Computed values

1. Ge₂Si₂C (#160), (0001)-plane biaxial strain: -1%: PBEsol ε_zz (z normal to the (0001) plane) 0.476 %
2. Ag₄Cu₃Al (#25), (100)-plane biaxial strain: +2%: LDA N(E) within ~0.2 eV of E_F 0.302 states/eV per atom, E(ε) − E(0) 6.541 meV atom⁻¹, ⟨σ_∥⟩ (tension positive) 3.724 GPa
3. Zr2CN (P4/mmm): r2SCAN min. optical phonon freq. at Γ (imag. as negative) 212.7 cm⁻¹
4. maricite sodium manganese orthophosphate (#62), biaxially strained by -1.5% in the (100) plane, cell otherwise fixed: r2SCAN (remark: not the ground state) maximum local spin moment 4.174 μ_B, E(ε) − E(0) 3.701 meV atom⁻¹, ⟨σ_∥⟩ (tension positive) -3.475 GPa
5. pyrochlore bismuth tin oxide (#227): HSE06@PBE calculated E_gap 3.84 eV; vs lab value: Bi2Sn2O7 (phase not stated): optical gap = 2.75 eV (Tauc plot, hydrothermal powder, UV-vis diffuse reflectance)
6. CuCoV₂O₇ (#5): PBE+U volume 13.9 Å3/atom
7. La₂Ni₈GaCu (#187): PBEsol formation energy per atom -0.34 eV/atom
8. GaSn₁₁ (#8), (001)-plane biaxial strain: -2.4%: PBEsol (remark: doubtful) E(ε) − E(0) 8.266 meV atom⁻¹